{"compound": "Ir2 Nb1", "space_group": "Cmcm", "method": "LDA", "mean density of states in a window of roughly ±0.2 eV centred on E_F [states/eV per atom]": 0.770}
{"compound": "Cd3 Mg2 Se6 Zn1", "space_group": "P1", "method": "r2SCAN", "volume [Å3/atom]": 27}
{"compound": "HfNbCN", "space_group": "Pmma", "method": "r2SCAN", "volume [Å3/atom]": 12}
{"compound": "Ba1 Nb2 O8 Ti1", "space_group": "C2/m", "method": "PBEsol", "remark": "doubtful", "harmonic average of the effective mass of holes over crystal directions [mₑ]": 2.210}
{"compound": "Al3 Co4 In3 Ni2", "space_group": "I4/mmm", "method": "PBEsol", "net spin moment [μB per atom]": 0.1}
{"compound": "Cd1 Se4 Te1 Zn4", "space_group": "Cm", "method": "LDA", "harmonic average of the effective mass of holes over crystal directions [mₑ]": 0.186}
{"compound": "CsIF6", "space_group": "R-3", "method": "GW (G0W0@HSE06)", "calculated VBM–CBM gap [eV]": 7.4}
{"compound": "Br7 I1 Mg2 Ta2", "space_group": "Cm", "method": "r²SCAN+D3(BJ)", "mean density of states in a window of roughly ±0.4 eV centred on E_F [states/eV per atom]": 0.407}